Computed values

compound & space group & functional & result \\
\hline
Ti6Sn2O & #164 & r2SCAN & elastic stiffness C11 188 GPa; elastic stiffness C12 134 GPa; elastic stiffness C13 76.9 GPa; elastic stiffness C33 238 GPa; elastic stiffness C44 53.5 GPa; elastic stiffness C14 -33.0 GPa \\
RaLa2H8 & #71 & r2SCAN & occupation n_5d per La atom 1.9; centroid of the occupied La 5d PDOS (E_VBM = 0) -2.44 eV; occupation n_4f per La atom 0.2; centroid of the occupied La 4f PDOS (E_VBM = 0) -1.45 eV; occupation n_1s per H atom 1.3; centroid of the occupied H 1s PDOS (E_VBM = 0) -2.25 eV \\